crystal & system & method & remark & result \\
\hline
reaction Al(iPr-amd)(C2H5)2* → Al(iPr-amd)(C2H5)* + C2H5* on Al/Cu-terminated θ-CuAl2(101) & iPr-amd: N,N'-diisopropylacetamidinate & harmonic transition-state theory on optB88-vdW//rev-vdW-DF2 & the same calculation in rev-vdW-DF2 missed its lab check on barriers & log10(k_f/s⁻¹) at 200 °C 7.6; log10(k_f/s⁻¹) at 300 °C 8.4; log10(k_f/s⁻¹) at 400 °C 9.0; log₁₀(k_−1/s⁻¹), reverse step, per site with θ = 1 for each reacting adsorbate, T = 300 °C 3.0; log₁₀ of the surface reaction probability per collision from the gas phase at 300 °C -1.8 \\
SiH3Cl* → SiH3* + Cl* step on Si-terminated TaSi2(10-12) at a N(CH3)2 precoverage of 3.9 nm⁻² & 1.53 nm² of surface per periodic cell & harmonic transition-state theory on RPBE//rev-vdW-DF2 & a pose with a barely broken bond is lower; an adsorbed state may be short-lived; the layer rearranges into a higher form than its reference, and a lower one may exist; the reactant is unbound in this method, so this means little & log10(k_f/s⁻¹) at 200 °C -10.2; log10(k_f/s⁻¹) at 300 °C -6.6; log10(k_f/s⁻¹) at 400 °C -4.0 \\
reaction Al(CH3CH(CH2)CH3)3* → Al(CH3CH(CH2)CH3)2* + CH3CH(CH2)CH3* on Al-terminated RuAl(100) precovered with 1.2 chd per nm² & 1.61 nm² cell, chd: 1,3-cyclohexadiene & harmonic transition-state theory on r2SCAN+rVV10//rev-vdW-DF2 & the same calculation in rev-vdW-DF2 missed its lab check on clean surfaces' barriers; the path may rise further; only an estimate, as no saddle converged; may be too fast, as any rise to the separated fragments isn't counted & log10(k_f/s⁻¹) at 200 °C 10.5; log10(k_f/s⁻¹) at 300 °C 10.8; log10(k_f/s⁻¹) at 400 °C 11.0 \\
reaction Ru(C2H5)Cp(CO)2* → RuCp(CO)2* + C2H5* on Ru(10-15) precovered with 8.9 CO per nm² & 1.69 nm² of surface per periodic cell & harmonic transition-state theory on RPBE//rev-vdW-DF2 & the barrier may be far too high, as the path may not begin at the reactant's lowest pose; may be too fast, as any rise to the separated fragments isn't counted; the reactant is unbound in this method, so this means little & log10(k_f/s⁻¹) at 200 °C 6.5; log10(k_f/s⁻¹) at 300 °C 7.8; log10(k_f/s⁻¹) at 400 °C 8.8 \\
the reaction MoO2F2* → MoO2F* + F* on Mo(110) precovered with 3.6 C2H5 per nm² & 1.12 nm² cell & harmonic transition-state theory on r2SCAN+rVV10//rev-vdW-DF2 & the same calculation in rev-vdW-DF2 missed its lab check on clean surfaces' barriers; may be too fast, as any rise to the separated fragments isn't counted & log10(k_f/s⁻¹) at 200 °C 7.8; log10(k_f/s⁻¹) at 300 °C 8.7; log10(k_f/s⁻¹) at 400 °C 9.4; log10 of the reactive sticking coefficient at 300 °C, neglecting site blocking by the layer 0.0 \\
RhO(hfac)* → Rh(hfac)* + O* (hfac = hexafluoroacetylacetonate) on Rh(100) & hfac: hexafluoroacetylacetonate & harmonic transition-state theory on rev-vdW-DF2 & this method missed its lab check on barriers & log10(k_f/s⁻¹) at 200 °C 8.0; log10(k_f/s⁻¹) at 300 °C 8.9; log10(k_f/s⁻¹) at 400 °C 9.6 \\
the reaction CH2CH* + O* → C2H2* + OH* on Ir(100) & - & harmonic transition-state theory on r2SCAN+rVV10//rev-vdW-DF2 & the same calculation in rev-vdW-DF2 missed its lab check on barriers & log10 of the forward rate constant in s⁻¹ at 200 °C, per site at unit coverages 2.1; log10 of the forward rate constant in s⁻¹ at 300 °C, per site at unit coverages 4.1; log10 of the forward rate constant in s⁻¹ at 400 °C, per site at unit coverages 5.4; log₁₀(k_−1/s⁻¹), reverse step, per site with θ = 1 for each reacting adsorbate, T = 300 °C -2.5 \\
AlBrCl2* → AlCl2* + Br* step on Al-terminated D0₂₃-ZrAl3(110) & - & harmonic transition-state theory on optB88-vdW//rev-vdW-DF2 & the same calculation in rev-vdW-DF2 missed its lab check on barriers & log10(k_f/s⁻¹) at 200 °C 11.8; log10(k_f/s⁻¹) at 300 °C 12.0; log10(k_f/s⁻¹) at 400 °C 12.1; log₁₀(k_−1/s⁻¹), reverse step, per site with θ = 1 for each reacting adsorbate, T = 300 °C 10.9; log₁₀ of the surface reaction probability per collision from the gas phase at 300 °C 0.0 \\
the reaction Ni(CH2CHCH2)(Cp)* → Ni(cyclo[CCHCHCHCH])(CH2CHCH2)* + H* on Al-terminated NiAl(100) & - & harmonic transition-state theory on rev-vdW-DF2 & this method missed its lab check on barriers & log10(k_f/s⁻¹) at 200 °C 1.2; log10(k_f/s⁻¹) at 300 °C 3.3; log10(k_f/s⁻¹) at 400 °C 4.8; log₁₀ of the surface reaction probability per collision from the gas phase at 300 °C 0.0 \\